Simulation summary

[DFT (r2SCAN)] amorphous In2O3, O atom (bonded to 4 In; 3.32 Å from the defect) at an O vacancy (charge 0; the missing O was bonded to 4 In; nearest metals In at 1.9 Å, In at 2.0 Å, In at 2.4 Å, In at 2.5 Å and In at 3.6 Å) (remark: such values missed their lab check; a learned potential made the glass; it may ionize in a larger cell): ¹⁷O quadrupole coupling constant (C_Q) = 1.35 MHz, electric-field-gradient (EFG) asymmetry η = 0.66
[r2SCAN ΔSCF on r2SCAN+rVV10 geometries] hydroxylated (-111) surface of monoclinic ZrO2 with 4.5 bridging OH groups per nm², C atom (bonded to 4 C) of intact adsorbed dicobalt hexacarbonyl tert-butylacetylene, surface coverage 0.75 nm⁻² (remark: not checked against measurements; at best metastable, as a reacted form is lower; less sure, as electrons probably drifted into a level that the hole pulls down): core-level C 1s binding-energy shift (relative to C bonded to 4 C in gaseous CCTBA) = -0.64 eV, final-state (screening) part of the C 1s shift (relative to C bonded to 4 C in gaseous CCTBA) = -0.76 eV
[DFT (r2SCAN)] interstitial H near the interface of orthorhombic Hf0.5Zr0.5O2(100) on amorphous Al2O3, 2.1 Å into the amorphous Al2O3 from interface 2, bonded to 1 O at charge +1, bonded to 1 Al at charge -1, Fermi level at the VBM of orthorhombic Hf0.5Zr0.5O2, against H2 molecules (remark: one site in one model; not checked against measurements): defect formation energy E_f for q = +1 = -2.49 eV, defect formation energy E_f for q = 0 = 2.28 eV, defect formation energy E_f for q = -1 = 3.74 eV
[r2SCAN+rVV10 with spin–orbit coupling] (CO)_S defect in isolated 1L 1T-SnS2 (remark: such values missed their lab check): (-1/-2) thermodynamic transition level above the valence band edge = 2.58 eV, (-1/-2) thermodynamic transition level below the conduction band edge = -0.62 eV, (-1/-2) charge transition level relative to the vacuum level = -4.53 eV
[LAK on r2SCAN geometries] low-density non-crystalline InGaZnO4 (mass density 5.53 g/cm³), In atom (with a share of the trapped electrons; neighbours O at 2.18, 2.20, 2.29, 2.33 and 2.41 Å; nearest metal In at 3.11 Å; 1.89 Å from the defect) at an O vacancy with one H 2.6 Å away (charge -1; as H on metal; the missing O was bonded to 2 In and 1 Zn; the metals nearest to the vacant site are In at 1.5 Å, In at 1.9 Å, Zn at 3.3 Å, Zn at 3.4 Å and Zn at 3.5 Å) (remark: such values missed their lab check, which had only other elements; a learned potential made the glass; the structure isn't a minimum in HSE06; metals trap two of the electrons, and in HSE06 such forms are almost never as stable as charge +1): C_Q (e²qQ/h) of ¹¹⁵In = 160 MHz, electric-field-gradient (EFG) asymmetry η = 0.77
[LAK on r2SCAN geometries] a-InGaZnO (In:Ga:Zn = 5:1:6), O atom (bonded to 3 In and 1 Zn at 2.00 to 2.28 Å), defect-free, melt-quenched sample 5 (remark: such values missed their lab check; a learned potential made the glass; the sign means little, as η is near 1): ¹⁷O quadrupole coupling constant (C_Q) = 1.64 MHz
[DFT (r2SCAN)] In-Ga-O in the amorphous phase (In:Ga at. ratio 2:1), Ga atom (bonded to 4 O; 3.53 Å from the defect) at an O vacancy (charge 0; the missing O was bonded to 1 In and 2 Ga; nearest metals Ga at 1.5 Å, In at 2.1 Å, Ga at 2.1 Å, In at 3.0 Å and In at 3.5 Å) (remark: such values missed their lab check; a learned potential made the glass; the sign means little, as η is near 1): C_Q(⁷¹Ga) = 12.1 MHz, electric-field-gradient (EFG) asymmetry η = 0.92
[harmonic transition-state theory on rev-vdW-DF2] elementary step cyclo[C(O)CHCH2CHCHCHCHCH]* → cyclo[C(O)CCH2CHCHCHCHCH]* + H* on the Rh(100) surface (remark: this method missed its lab check on barriers): log10(k_1/s⁻¹), forward step, T = 200 °C = 4.5, log10(k_1/s⁻¹), forward step, T = 300 °C = 6.0, log10(k_1/s⁻¹), forward step, T = 400 °C = 7.1, base-10 logarithm of the per-site reverse rate constant in s⁻¹ at 300 °C and unit coverages = 8.3
[HSE06 on r2SCAN geometries] a-InGaZnO (In:Ga:Zn = 1:2:1), O atom (bonded to 1 In, 2 Ga and 1 Zn; 3.47 Å from the defect) at interstitial H (charge +1; as a hydroxyl; nearest metals Ga at 2.4 Å, Zn at 2.6 Å, Ga at 2.7 Å, Ga at 3.3 Å and In at 3.4 Å) (remark: such values missed their lab check; a learned potential made the glass): ¹⁷O quadrupole coupling constant (C_Q) = 2.80 MHz
[r2SCAN+rVV10] hydroxylated α-cristobalite SiO2(101) (single silanols, 4.9 OH/nm²), band of the N-C stretch of CH3 bonded to N (mixed with the N-C stretch of CH2 bonded to C and N; the higher in wavenumber of 2 such; one mode per cell) at the reacting site after the step O-H* + Hf(NEtMe)4 → O-Hf(NEtMe)3* + HNEtMe, supercell cross-section 1.6 nm² (remark: not checked against measurements; the product may have lower forms): out-of-plane IR intensity per cell = 13 km/mol
[PBEsol ΔSCF on r2SCAN+rVV10 geometries] clean hexagonal 4H-SiC(11-20), S atom (bonded to H and C, and to Si of the surface) of intact adsorbed EtSH, surface coverage 0.93 nm⁻² (remark: not checked against measurements; at best metastable, as a reacted form is lower): S 2p3/2 binding energy minus that of S attached to H and C in gaseous CH3CH2SH = 0.43 eV
[G₀W₀@r2SCAN + r2SCAN+rVV10 relaxation energies] rhombohedral dibismuth triselenide, Ta at an interstitial site (remark: a lower state may be missing; spin-orbit coupling matters here, and is left out; less sure for a partly filled d or f shell; an unsure finite-size correction; a charge may not be stable; not converged with the cell's size; not checked against measurements): (+5/+4) thermodynamic transition level above the valence band edge = 0.45 eV
[optB88-vdW//rev-vdW-DF2] the reaction Co(iPr-amd)2* → Co(CH3CH(CH2)NC(CH3)NCH(CH3)CH3)(iPr-amd)* + H* on Co/Si-terminated CoSi(100) precovered with 3.8 I per nm², 1.56 nm² cell, iPr-amd: N,N'-diisopropylacetamidinate (remark: the same calculation in rev-vdW-DF2 missed its lab check on clean surfaces' barriers; the barrier may be too high, as the path starts above the reactants' lowest state; the search may have missed a lower arrangement of the layer; the clean surface was searched harder than the layer; it binds differently on the clean surface): coverage-induced shift of the transition-state energy from its clean-surface value, both relative to the gas phase = 2.45 eV
[harmonic transition-state theory on rev-vdW-DF2] SiH3SiHSiH3–H bond-breaking step Si3H8* → SiH3SiHSiH3* + H* on Si-terminated TaSi2(10-12) with 3.9 N(CH3)2 nm⁻² preadsorbed, cell cross-section 1.53 nm^2 (remark: this method missed its lab check on clean surfaces' barriers; the saddle has no imaginary mode on a rigid slab; the layer rearranges into a higher form than its reference, and a lower one may exist; the saddle is mainly another motion than the bond's breaking): common logarithm of the reaction probability per surface collision from the gas phase at 300 °C, layer blocking not included = -10.2
[r2SCAN+rVV10] adsorbate-free β-Ga2O3(010), O atom (in ClMoO2; bonded to Mo, and to Ga of the surface) of reacted MoO2Cl2 (split into ClMoO2 (on Ga and O) and Cl (on Ga)), surface coverage 0.73 nm⁻² (remark: the surface is metastable, as it has a lower form; other products may be lower): d(O–Mo) = 1.76 Å, d(O–Ga_surf) = 1.90 Å, vertical offset Δz from the highest non-H atom of the pre-adsorption surface = 1.5 Å
[harmonic transition-state theory on r2SCAN+rVV10//rev-vdW-DF2] the reaction RuCl4* → RuCl3* + Cl* on Ru/Si-terminated CsCl-type RuSi(110) precovered with 7.2 CH3 per nm², 0.97 nm² cell (remark: the same calculation in rev-vdW-DF2 missed its lab check on clean surfaces' barriers; the saddle has no imaginary mode on a rigid slab; the surface itself rearranges; the layer rearranges into a higher form than its reference, and a lower one may exist; may be too fast, as any rise to the separated fragments isn't counted; may be bound too weakly, as this method favours another spin): common logarithm of the reaction probability per surface collision from the gas phase at 300 °C, layer blocking not included = 0.0